When a Hg substitutional on Si (Hg(Si)) in zinc-blende Si0.5Ge0.5 (space group F-43m) (atomically ordered alloy, net magnetization 2 μB/cell (q = 0), 1 μB/cell (q = -1)) is calculated with r2SCAN + one-dimensional multiphonon theory with HSE06 coupling (remark: the spin is unsure; the carrier changes its orbital on the way; from an extrapolated curve; other routes probably dominate; such values missed their lab check badly, and real capture can be far faster), the direct multiphonon capture cross-section at 300 K (hole capture at charge -1) is 7.3e-17 cm².

We ran PBE0-D3(BJ)/SMD//B3LYP-D4 on the breaking of the Si–N bond by an aqueous HF2⁻ ion in a Si(OSiH3)2(NH2)-NHSiH3 cluster representing silicon oxynitride (extra explicit waters: 3, etchant: 1 M, mechanism: associative) (remark: this method missed its lab check) and found that its Gibbs energy of the reactant complex relative to the separated reactants (25 °C) is 30.6 kJ/mol, its Gibbs energy of the first transition state relative to the separated reactants (Si-F forms, 25 °C) is 44.3 kJ/mol, its Gibbs energy of the first intermediate relative to the separated reactants (adduct, 25 °C) is -14.8 kJ/mol, its Gibbs energy of the second transition state relative to the separated reactants (Si-F forms, 25 °C) is 25.0 kJ/mol, its Gibbs energy of the second intermediate relative to the separated reactants (adduct, 25 °C) is -11.2 kJ/mol and its Gibbs energy of the third transition state relative to the separated reactants (H transfer, 25 °C) is 10.2 kJ/mol.

When the reaction Si-CH3 + NH3 → Si-NH2 + CH4 of one molecule with one Si-CH3 bond in amorphous hydrogenated silicon carbonitride (a-SiCN:H) containing 39 at.% hydrogen (Si36N22C28H54 model) (at one 1.86 Å bond picked for a low transition state, with the attacked Si bonded to 2 N and 2 C, and the leaving C to 3 H and 1 Si at angles of 110°, 111° and 112° to the bond, before the molecule comes) is calculated with r2SCAN+rVV10 (remark: the glass is a bond-switching model), the Bader charge of the attacked Si is 2.96 e and the Bader charge of the leaving C is -0.74 e.

When an In substitutional on Ga (In(Ga)) in zinc-blende GaP (1 × 10²⁰ neutral defects per cubic centimeter) is calculated with r2SCAN + T-matrix and Boltzmann transport (remark: this method missed its lab check), the mean phonon-defect scattering rate from the force-constant change alone (0.5 THz) is 0.0010 ns⁻¹, the mean phonon-defect scattering rate from the force-constant change alone (1 THz) is 0.018 ns⁻¹, the mean phonon-defect scattering rate from the force-constant change alone (1.5 THz) is 0.13 ns⁻¹, the mean phonon-defect scattering rate from the force-constant change alone (2 THz) is 0.96 ns⁻¹ and the mean phonon-defect scattering rate from the force-constant change alone (3 THz) is 20 ns⁻¹.

When dissociative ionization of gaseous Ni(PF3)2 to Ni(PF3)⁺ + PF3 + 2e⁻ by electron impact is calculated with r2SCAN-D4//ωB97X-D3(BJ) (remark: not checked against measurements), the thermochemical threshold energy at 0 K is 9.62 eV.

We ran DFT (r2SCAN) on the nonpolar Pbcn phase of Hf0.5Zr0.5O2 with 6.25% cation-site La and 3.12% anion-site F substitution (unstressed, disorder represented by a single Hf15Zr15La2O62F2 quasirandom cell) (remark: not checked against measurements) and found that its energy relative to the polar Pca21 phase is 38.6 meV per formula unit.

When the reaction O-[C3H9Si]* + RuCpEt(CO)2 → O-Ru(C5H5)(CO)2* + [C3H9Si]Et (RuCpEt(CO)2 = dicarbonyl(cyclopentadienyl)(ethyl)ruthenium) at a full inhibitor layer of (dimethylamino)trimethylsilane (bound by SiMe3(NMe2) + H* → SiC3H9* + C2H7N; 0.7 per nm²) on methyl-terminated amorphous SiO2 with residual OH (2.8 Si-CH3 and 1.4 OH per nm²), a model of SiOCH (1.45 nm² of surface per supercell) is calculated with optB88-vdW//r2SCAN+rVV10 (remark: not checked against measurements; a spectator ligand has slipped on or left its metal; one patch of a glass that a learned potential made; the slab may have a lower form), the reaction energy (from the separated reactants to the adsorbed products) is 1.38 eV and the reaction energy (from the separated reactants to the separated products) is 2.32 eV.

When an antiparallel bilayer of PtS2 on GaS sliding from AbbA BaC to AbbA CbA stacking (sites labeled bottom to top, uppercase for anions and lowercase for cations, strained to the same lattice parameter) is calculated with DFT (LDA) (remark: not checked against measurements; the LDA lacks long-range dispersion), the interlayer binding energy (in AbbA CbA stacking) is 10.75 meV/Å².